Computed values

When the (0001) surface plane of PbY3Bi4Te12 (No. 160) is calculated with RPBE, the adsorption energy of CH3 calculated with the RPBE functional is 0.72 eV.